Computed values

We ran r2SCAN+rVV10 on Mn on S's site in free-standing monolayer 2H-WS2 (remark: a lower bound, as the guest's own compounds aren't counted; not checked against measurements) and found that its W-rich formation energy for charge state q = 0, with manganese supplied from α-Mn is 1.94 eV and its S-rich formation energy for charge state q = 0, with manganese supplied from α-Mn is 3.22 eV.

We ran r2SCAN+rVV10 on In_Se in free-standing monolayer 2H-WSe2 (remark: a lower bound, as the guest's own compounds aren't counted; not checked against measurements) and found that its E_f(q = 0), W-rich, μ_In = μ(solid In) is 2.43 eV and its E_f(q = 0), Se-rich, μ_In = μ(solid In) is 3.24 eV.

When P substituting for S beside an empty S site in the other S sublayer of an unsupported 2H-MoS2 monolayer is calculated with rev-vdW-DF2 (remark: not checked against measurements), the formation energy when neutral (from black P and α-S) is 4.70 eV.

We ran rev-vdW-DF2 on Ga_Te in free-standing monolayer 2H-MoTe2 (remark: a lower bound, as the guest's own compounds aren't counted; not checked against measurements) and found that its E_f(q = 0), Mo-rich, μ_Ga = μ(solid Ga) is 1.68 eV and its E_f(q = 0), Te-rich, μ_Ga = μ(solid Ga) is 1.95 eV.